We ran RPBE-D3//r²SCAN+rVV10 on HNMe2 adsorbed on Ge(111), with one H on each top Ge atom (coverage 0.80 per nm², intact) (remark: not checked against measurements) and found that its adsorption energy E$_{ads}$ (negative = exothermic) is -0.26 eV.